First-principles data

1. isolated Ir adatom at an Ag-alloyed A-type step edge on Ir(111) (Ag in alternate edge sites): r2SCAN+rVV10 (remark: the adatom is metastable, as it's lower once it enters or rearranges the surface; the added element's arrangement is assumed) total-energy difference, adatom at the base of the step minus adatom on the terrace -1.182 eV
2. a single Cu adatom at an A step (with a square microfacet) of Co(0001): RPBE total-energy difference, adatom at the base of the step minus adatom on the terrace -0.511 eV
3. a single Cu adatom at a B step (with a triangular microfacet), with Mn in every second site of its edge, of Cu(111): r2SCAN+rVV10 (remark: the added element's arrangement is assumed) total-energy difference, adatom at the base of the step minus adatom on the terrace -0.639 eV